Computed values

alpha-cristobalite SiO2 (101) surface bearing 4.9 F per square nanometre, ligand transfer F* + CH3COOH → CH3COO* + HF, which hands CH3COO to a top Si atom (originally bonded to 3 O and 1 F), cell area 1.63 nm² | ωB97M-V//r2SCAN+rVV10 with a CCSD(T) cluster correction (remark: r2SCAN+rVV10 missed its lab check on barriers) | Ea from the adsorbed state: 1.14 eV | ETS relative to the separated reactants: 0.62 eV | activation energy of the reverse reaction, measured from the adsorbed products: 0.66 eV | overall barrier height with desorption, max(Ej − Ei) for state j after state i: 1.14 eV
Si(100)-2×1 surface saturated with H–Si–Si–OH dimers, all oriented the same way within a row, N atom (in a molecule with no bond to the surface; bonded to 2 H and N; accepting an H bond from O; one of 2 alike) of intact adsorbed N2H4, adsorbed at an areal density of 0.85/nm² | r2SCAN on r2SCAN+rVV10 geometries (remark: the surface is metastable, as it has a lower form) | ground-state QTAIM charge of N: -0.84 e | Bader charge on core-ionised N, counting the hole's positive charge: -0.97 e | adsorbate's uptake of Bader electrons in response to core ionisation (overstates the charge transfer): 0.16 | initial-state N 1s CLS range over like atoms (max − min): 0.08 eV
third transition state in the aqueous cleavage of the Si-O bond of Si(OH)3-OSi(NH2)3 (a cluster model of silicon oxynitride) by water, 3 further explicit waters, in pure water, associative path; at this point: Si-O breaks | B3LYP-D4/C-PCM | length of the Si–O bond to the leaving group: 2.218 angstrom | magnitude of the imaginary vibrational frequency: 165 cm⁻¹
4H-SiC, Ga incorporated on the Si sublattice neighboring vanadium incorporated on the Si sublattice, 4H polytype, charge -1, spin 1/2, on the hexagonal site of Si and the quasi-cubic site of Si, about Cs symmetry, nucleus: Si with 4 C at 1.85 to 1.90 Å, 3.11 Å from the atom with the most spin, mean of 2 alike | HSE (remark: the isotropic part lacks core polarization) | ²⁹Si A-tensor principal component of least magnitude: -20.6 MHz | ²⁹Si principal hyperfine coupling constant (intermediate in magnitude): -21.0 MHz | largest-magnitude principal value of the ²⁹Si hyperfine tensor: -25.8 MHz
bixbyite In2O3, Si incorporated on the In sublattice neighboring Zn incorporated on the In sublattice, most favourable atomic arrangement for each defect charge | r²SCAN (remark: not checked against measurements) | lowest principal value of the force dipole tensor at defect charge q = 0 (positive when it dilates the crystal): -17.1 eV | second-largest principal component of the elastic dipole tensor for charge state 0 (positive if the defect expands the lattice): -12.1 eV | maximum eigenvalue of the elastic dipole tensor Pij for q = 0 (positive = expansive): -9.0 eV
wurtzite AlN in P63mc, Os on Al's site, net spin 3 μB at charge -2 and 2 μB at charge -3 | r²SCAN | ΔQ in the one-dimensional configuration coordinate diagram (-2/-3): 3.44 amu^½ Å | maximum displacement of any atom between the q = -2 and q = -3 geometries: 0.23 angstrom
Al5Mo in R-3c, C interstitial neighboring an Al vacancy, vacancy on the 18e Al site, in a hole beside the vacant site | PBEsol + defect scattering theory (remark: not checked against measurements) | Δρ0,avg/c in the dilute limit: 42.7 μΩ cm per at.%
reaction Cu(P(CH3)3)(Cp)* → Cu(P(CH3)3)* + (Cp)* on Al/Cu-terminated θ-CuAl2(101) | RPBE//rev-vdW-DF2 (remark: a bond is so stretched that an adsorbate may be little more than its pieces; the saddle has no imaginary mode on a rigid slab) | Ea from the adsorbed reactant: 0.10 eV